DFT results

Calculations on SrTb<sub>2</sub>S<sub>4</sub> in Pnma, no. 62 with r2SCAN meta-GGA yield a valence-band separation E<sub>v1</sub> − E<sub>v2</sub> of 0.03 eV. With r2SCAN meta-GGA, we obtain for CsCdAsO<sub>4</sub> in P2<sub>1</sub>/m, no. 11 a valence-band separation E<sub>v1</sub> − E<sub>v2</sub> of 0.00 eV. Calculations on CsRb<sub>2</sub>CuO<sub>2</sub> in Pnnm, no. 58 with r2SCAN+rVV10 yield a valence-band separation E<sub>v1</sub> − E<sub>v2</sub> of 0.00 eV. Calculations on C8H8N2Br2 in C2/m with r2SCAN+rVV10 yield a valence-band separation E<sub>v1</sub> − E<sub>v2</sub> of 0.02 eV. Calculations on Ba<sub>2</sub>(TeO<sub>2</sub>)(TeO<sub>3</sub>) in Pm, no. 6 with r2SCAN meta-GGA yield a valence-band separation E<sub>v1</sub> − E<sub>v2</sub> of 2.63 eV. With r2SCAN meta-GGA, we obtain for Ba<sub>6</sub>HfO<sub>8</sub> in Fm-3m, no. 225 a valence-band separation E<sub>v1</sub> − E<sub>v2</sub> of 0.00 eV. With r2SCAN meta-GGA, we obtain for Pa<sub>2</sub>H<sub>4</sub>Te<sub>3</sub> in C2/m, no. 12 a valence-band separation E<sub>v1</sub> − E<sub>v2</sub> of 0.00 eV. Calculations on Cs<sub>2</sub>AuH<sub>5</sub> in I4mm, no. 107 with r2SCAN meta-GGA yield a valence-band separation E<sub>v1</sub> − E<sub>v2</sub> of 2.50 eV. Calculations on yttrium hydride oxide in R-3m, no. 166 with r2SCAN meta-GGA yield a valence-band separation E<sub>v1</sub> − E<sub>v2</sub> of 0.89 eV. Calculations on AgBi(SO<sub>4</sub>)<sub>2</sub> in R-3, no. 148 with r2SCAN meta-GGA yield a valence-band separation E<sub>v1</sub> − E<sub>v2</sub> of 0.12 eV. With r2SCAN meta-GGA, we obtain for PaTiO<sub>4</sub>Cl in C2/m, no. 12 a valence-band separation E<sub>v1</sub> − E<sub>v2</sub> of 0.08 eV. Calculations on sodium hexahydroxogermanate in R-3, no. 148 with r2SCAN+rVV10 yield a valence-band separation E<sub>v1</sub> − E<sub>v2</sub> of 0.00 eV. Calculations on C<sub>10</sub>H<sub>14</sub>N<sub>2</sub>O<sub>2</sub>S in P-1, no. 2 with r2SCAN+rVV10 yield a valence-band separation E<sub>v1</sub> − E<sub>v2</sub> of 0.12 eV. Calculations on diopside (CaMgSi2O6) in C2/c with r2SCAN meta-GGA yield a valence-band separation E<sub>v1</sub> − E<sub>v2</sub> of 0.06 eV. Calculations on CuP4Se3I in Cmce with r2SCAN+rVV10 yield a valence-band separation E<sub>v1</sub> − E<sub>v2</sub> of 0.15 eV. Calculations on AgBiPtS<sub>3</sub> in P2<sub>1</sub>2<sub>1</sub>2<sub>1</sub>, no. 19 with r2SCAN meta-GGA yield a valence-band separation E<sub>v1</sub> − E<sub>v2</sub> of 0.14 eV. Calculations on Na<sub>3</sub>InCl<sub>6</sub> in P-31c, no. 163 with r2SCAN+rVV10 yield a valence-band separation E<sub>v1</sub> − E<sub>v2</sub> of 0.00 eV. With r2SCAN meta-GGA, we obtain for beryllium diphosphide in P4<sub>1</sub>2<sub>1</sub>2, no. 92 a valence-band separation E<sub>v1</sub> − E<sub>v2</sub> of 0.00 eV. Calculations on nitrosyl bromide in P2<sub>1</sub>/c, no. 14 with r2SCAN+rVV10 yield a valence-band separation E<sub>v1</sub> − E<sub>v2</sub> of 0.02 eV. With r2SCAN meta-GGA, we obtain for Rb<sub>4</sub>Be<sub>3</sub>O<sub>5</sub> in C2/c, no. 15 a valence-band separation E<sub>v1</sub> − E<sub>v2</sub> of 0.00 eV. With r2SCAN+rVV10, we obtain for KNaMgCl<sub>4</sub> in P2<sub>1</sub>/m, no. 11 a valence-band separation E<sub>v1</sub> − E<sub>v2</sub> of 0.02 eV. Calculations on TlCaO<sub>2</sub>Br in P2<sub>1</sub>/m, no. 11 with r2SCAN meta-GGA yield a valence-band separation E<sub>v1</sub> − E<sub>v2</sub> of 0.00 eV. Calculations on Cs<sub>2</sub>Pa<sub>3</sub>ReO<sub>12</sub> in R-3m, no. 166 with r2SCAN meta-GGA yield a valence-band separation E<sub>v1</sub> − E<sub>v2</sub> of 0.14 eV. Calculations on C<sub>13</sub>H<sub>15</sub>ClO<sub>7</sub> in P1, no. 1 with r2SCAN+rVV10 yield a valence-band separation E<sub>v1</sub> − E<sub>v2</sub> of 1.06 eV. With r2SCAN meta-GGA, we obtain for Ca2SnS4 in Pbam a valence-band separation E<sub>v1</sub> − E<sub>v2</sub> of 0.00 eV. With r2SCAN+rVV10, we obtain for AcAs in Fm-3m a valence-band separation E<sub>v1</sub> − E<sub>v2</sub> of 0.00 eV. Calculations on K<sub>10</sub>SrSi<sub>12</sub> in I-43m, no. 217 with r2SCAN meta-GGA yield a valence-band separation E<sub>v1</sub> − E<sub>v2</sub> of 0.00 eV. Calculations on MgGa2SiAs4 in I-42m with r2SCAN meta-GGA yield a valence-band separation E<sub>v1</sub> − E<sub>v2</sub> of 0.03 eV. With r2SCAN+rVV10, we obtain for C24H40O2 in P-1 a valence-band separation E<sub>v1</sub> − E<sub>v2</sub> of 0.38 eV. With r2SCAN+rVV10, we obtain for CH<sub>6</sub>ClN<sub>2</sub>NaO<sub>2</sub> in Pmn2<sub>1</sub>, no. 31 a valence-band separation E<sub>v1</sub> − E<sub>v2</sub> of 0.00 eV. With r2SCAN+rVV10, we obtain for Cs<sub>2</sub>KLuI<sub>6</sub> in Fm-3m, no. 225 a valence-band separation E<sub>v1</sub> − E<sub>v2</sub> of 0.00 eV. Calculations on RbMgZnCl<sub>5</sub> in C2/c, no. 15 with r2SCAN+rVV10 yield a valence-band separation E<sub>v1</sub> − E<sub>v2</sub> of 0.00 eV.